Compound, Space group, System, Method, Remark, Result, experimental value
reaction TiF* + H* → Ti* + HF* on Al-terminated γ-TiAl(110), -, -, harmonic transition-state theory on optB88-vdW//rev-vdW-DF2, "the same calculation in rev-vdW-DF2 missed its lab check on barriers; the saddle is only one stage's, and another may be higher; DFT didn't follow the whole path", "log10 of the forward rate constant in s⁻¹ (200 °C, per site at unit coverages) -14.5; log10 of the forward rate constant in s⁻¹ (300 °C, per site at unit coverages) -9.6; log10 of the forward rate constant in s⁻¹ (400 °C, per site at unit coverages) -6.2; log10 of the backward rate constant in s⁻¹ (300 °C, per site at unit coverages) 12.3", -
α-Al₂O₃ (0001) surface without adsorbates, -, "etch step PF3(g) → F (on 1 Al) + PF2 (on 1 Al and 1 O) (PF3 breaking its P-F bond), cell area 1.37 nm²", transition-state theory on r2SCAN+rVV10, not checked against measurements, "log10 of the rate of crossing the barrier in s⁻¹ (from the gas at 1 Torr, per free site, 600 °C) 3.5; log10 of the rate constant of crossing the barrier in s⁻¹ (from the adsorbed state, 25 °C) 7.0; log10 of the rate constant of crossing the barrier in s⁻¹ (from the adsorbed state, 250 °C) 9.0; log10 of the rate constant of crossing the barrier in s⁻¹ (from the adsorbed state, 600 °C) 10.1", -
"hydroxylated α-cristobalite SiO₂(101) (single silanols, 4.9 OH/nm²)", -, "band of the O-H stretch of hydrogen-bonded OH bonded to Si (one mode per cell) at the reacting site after the step Hf-O-H* + SiH3(NiPr2) → Hf-O-SiH3* + HNiPr2 (earlier: HfCl4 binds at O-H and loses Cl as HCl, then H2O replaces the grafted group's Cl with OH, releasing HCl (three times)), 1.6 nm² surface cell", DFT-PBEsol, not checked against measurements; the product may have lower forms, "infrared intensity (per cell, field normal to the surface) 300 km/mol", -
polar Pca2₁ phase of HfO₂ with 12.5 cat.% Sm and compensating vacancies on 3.12% of O sites, -, "stress-free, single Hf₂₈Sm₄O₆₂ special quasirandom structure, collective polarization reversal through the Pbcm intermediate with oxygen crossing the cation planes", DFT-r2SCAN, the same calculation in r2SCAN+rVV10 missed its lab check; real films switch at far lower fields, intrinsic coercive field from the path's steepest slope (forward) 22.1 MV/cm; intrinsic coercive field from the path's steepest slope (backward) 31.6 MV/cm, -
CH adsorbed on Mo(110), -, -, rev-vdW-DF2, this method missed its lab check, formation energy (against CH4(g) and H2(g)) 0.17 eV, -
CH₃C(C)C(CH)CH₃ adsorbate on Ru(0001), -, -, r2SCAN+rVV10//rev-vdW-DF2, the same calculation in rev-vdW-DF2 missed its lab check, formation energy (against CH4(g) and H2(g)) 4.29 eV, -
211 MAX phase vanadium aluminum carbide, -, -, PBEsol + Boltzmann transport, the same calculation in r2SCAN missed its lab check, phonon-limited resistivity at 295 K (along a) 12.1 μΩ cm; phonon-limited resistivity at 295 K (along c) 47.1 μΩ cm; phonon-limited resistivity at 295 K (averaged over directions) 16.0 μΩ cm, -
4-layer stack of H-MoTe2 in AbA BcB CbC BcB stacking, -, "anion positions in capital letters, lowest atomic plane first", rev-vdW-DF2, not checked against measurements, spacing between the facing atomic planes of layers 1 and 2 (from the bottom) 3.442 Å; spacing between the facing atomic planes of layers 2 and 3 (from the bottom) 3.407 Å; spacing between the facing atomic planes of layers 3 and 4 (from the bottom) 3.404 Å, -
gas-phase ion-pair formation e⁻ + MgMe(NH2) → MgMe⁺ + NH2⁻ + e⁻, -, -, CCSD(T)//ωB97X-D3(BJ), not checked against measurements, thermochemical threshold energy at 0 K 9.52 eV, -
4H-silicon carbide, -, "Al dopant on a Si site paired with a vacancy on the C sublattice, 4H polytype, charge 0, spin 1/2, on the hexagonal site of C and the quasi-cubic site of Si, about Cs symmetry, nucleus: C with 4 Si at 1.87 to 1.89 Å, 1.87 Å from the atom with the most spin", DFT-HSE06, -, isotropic ¹³C hyperfine coupling a 19.1 MHz; axial ¹³C hyperfine coupling b (A∥ = a + 2b) 4.89 MHz; net spin on the atom (in its Voronoi cell) 0.051 electrons; net s spin on the atom (in its PAW sphere) 0.003 electrons; net p spin on the atom (in its PAW sphere) 0.022 electrons, -
"HNMe2 adsorbed on Si(100)-(2×1), with one OH and one H on each dimer, and every OH on the same side of the row", -, "adsorbed as the whole molecule, 0.85 per square nanometre", RPA@PBEsol//r2SCAN+rVV10, not checked against measurements, adsorption energy (negative if bound) -0.69 eV, -
wurtzite ZnO, P63mc, "Al on Zn's site, charge +1, no free-carrier scattering, 1e20 defects/cm³, averaged over directions", HSE06 (partly with r2SCAN force constants) + T-matrix and Boltzmann transport, the same calculation in r2SCAN missed its lab check on dopants that give free carriers, lattice thermal conductivity at 300 K (with only the defect's mass change) 50.1 W/(m K), -
an adlayer of MeCp on Pt(111), -, 1.29 nm² cell, rev-vdW-DF2, not checked against measurements, "mean formation energy per adsorbate (0.8 per nm², against CH4(g) and H2(g)) 4.34 eV; mean formation energy per adsorbate (1.6 per nm², against CH4(g) and H2(g)) 4.49 eV; mean formation energy per adsorbate (2.3 per nm², against CH4(g) and H2(g)) 4.60 eV; mean formation energy per adsorbate (3.1 per nm², against CH4(g) and H2(g)) 4.99 eV", -
dinickel silicide(110) surface, Pnma, "outer planes as cut: Si/Ni/Ni/Ni at depths of 0.0/0.1/0.5/0.8 Å, axes: 5.0 × 3.7 × 7.0 Å", rev-vdW-DF2, not checked against measurements, work function 5.05 eV, Ni2Si (Pnma): work function 4.9 eV
the gas-phase dissociative ionization e⁻ + Mo(dmae)2 → Mo(dmae) + dmae⁺ (rearranged) + 2 e⁻, -, dmae: 2-dimethylaminoethoxo, r2SCAN-D4//ωB97X-D3(BJ), not checked against measurements; a ground state's spin is unsure, thermochemical threshold energy at 0 K 9.86 eV, -
RP-structured Sr₄Ti₃O₁₀, -, "(001) film at -1% biaxial strain, space group Cmce, the ideal Ruddlesden-Popper cell's axes a ≤ b", DFT-PBEsol, the same calculation in r2SCAN+rVV10 missed its lab check; r2SCAN+rVV10 missed a lab check of how strain shifts anatase's soft mode, soft-mode frequency along a 78 cm-1; soft-mode frequency along b 78 cm-1; soft-mode frequency along c 181 cm-1; soft-mode share of the ionic permittivity along a 0.13; soft-mode share of the ionic permittivity along b 0.13; soft-mode share of the ionic permittivity along c 0.33, -
amorphous InZnO_x (In/Zn = 1/2), -, "O atom (bonded to 2 In and 2 Zn at 2.01 to 2.23 Å), quenched sample no. 2, free of defects", HSE06 on r2SCAN geometries, such values missed their lab check; a learned potential made the glass, quadrupole coupling C_Q of ¹⁷O 6.57 MHz, -
a-InGaZnO₄ cooled at a rate of 270 × 10¹² K/s, -, "Zn atom (bonded to 4 O at 1.93 to 2.00 Å), quenched sample no. 4, free of defects", DFT-r2SCAN, such values missed their lab check; a learned potential made the glass, quadrupole coupling C_Q of ⁶⁷Zn 32.2 MHz; field-gradient asymmetry η 0.20, -
amorphous InGaO_x (In/Ga = 2/1), -, "O atom (bonded to 3 In at 2.02 to 2.14 Å), quenched sample no. 1, free of defects", HSE06 on r2SCAN geometries, such values missed their lab check; a learned potential made the glass, quadrupole coupling C_Q of ¹⁷O 3.47 MHz, -
amorphous In-Zn oxide (In:Zn = 5:1), -, "O atom (bonded to 3 In and 1 Zn; 2.88 Å from the defect) at an O vacancy (charge 0; the missing O was bonded to 4 In; nearest metals In at 1.8 Å, In at 2.0 Å, In at 2.8 Å, In at 2.8 Å and In at 3.7 Å)", DFT-r2SCAN, such values missed their lab check; a learned potential made the glass; the structure isn't a minimum in HSE06; it may ionize in a larger cell; includes a lasting rearrangement of the glass, quadrupole coupling C_Q of ¹⁷O 5.18 MHz; field-gradient asymmetry η 0.54, -
AbA BcB AbA polytype of 3-layer WSe₂, -, "stacking listed bottom to top, anions in uppercase, symmetric dual-gate doping, electronic temperature 300 K, fixed atomic positions", r2SCAN+rVV10, not checked against measurements; rough if the carriers fill a light pocket, Fermi level minus the valence band maximum with 3×10¹³ holes per cm² -72 meV; Fermi level minus the valence band maximum with 1×10¹³ holes per cm² -12 meV; Fermi level minus the valence band maximum with 0.3×10¹³ holes per cm² 29 meV; Fermi level minus the conduction band minimum with 0.3×10¹³ electrons per cm² -68 meV; Fermi level minus the conduction band minimum with 1×10¹³ electrons per cm² -35 meV; Fermi level minus the conduction band minimum with 3×10¹³ electrons per cm² -2 meV, -
antipolar Pbca polymorph of ZrO₂ co-substituted with aluminum (6.25% of metal sites) and scandium (6.25% of metal sites) and compensated by oxygen vacancies (3.12% of oxygen sites), -, "no applied stress, one SQS realization with cell contents Zr₂₈Al₂Sc₂O₆₂", HSE06 on r2SCAN+rVV10 geometries, not checked against measurements; a more distorted form of the stress-free polar phase is lower, energy relative to the polar Pca21 phase 2.8 meV per formula unit, -
"Pt(PF₃)₄ on the silicon-terminated PtSi(011) surface, Miller index referred to axes b < a < c", -, -, rev-vdW-DF2, -, Pt-P bond length within the adsorbate 2.25 Å; F-P bond length within the adsorbate 1.58 Å, -
amorphous TiO₂ surface bearing 4.1 OH groups per nm², -, "reaction HfCl4 → HfCl4* (between the inhibitors) at a full inhibitor layer of trimethoxy(propyl)silane (bound by Si(nPr)(OMe)3 + H* → SiC5H13O2* + CH4O; 2.0 per nm²), in-plane cell area 1.46 nm², pressure of the gas 10 Pa", transition-state theory on HSE06-D3(BJ)//r2SCAN+rVV10, "not checked against measurements; from a constrained structure, not a true saddle; one patch of a glass that a learned potential made; the product can fall back, so it assumes a further step that takes 1 s; the top may be a constrained point on the way into the layer; with estimated vibrations", "log10 of the net rate per site in s⁻¹, ignoring competing reactions (150 °C) 2.9; log10 of the net rate per site in s⁻¹, ignoring competing reactions (250 °C) 3.7; log10 of the net rate per site in s⁻¹, ignoring competing reactions (350 °C) 2.3", -